DFT results

r2SCAN gives tetragonal ordered Al0.5In0.5BSb2 (space group P-4m2, #115) (+2% (110) biaxial strain, out-of-plane dimension fixed) an electronic density of states near the Fermi level (within about 0.4 eV) of 0.110 states/eV per atom.
SevenNet-0 (machine-learned potential) predicts that orthorhombic FePtNi2 (space group Pmm2, #25) (under biaxial strain of -1.5% in the (001) plane) has a V/N of 12.3 Å³/atom.
PBEsol gives hexagonal Nb5CN4 (space group P-6m2, #187) a V/N of 10.8 Å³/atom.
LDA gives orthorhombic NiCu3 (space group Pmmm, #47) (under biaxial strain of -3.6% in the (001) plane) an electronic density of states near the Fermi level (within about 0.2 eV) of 0.479 states/eV per atom and a Fermi-surface average of vF of 5.291 10⁵ m/s.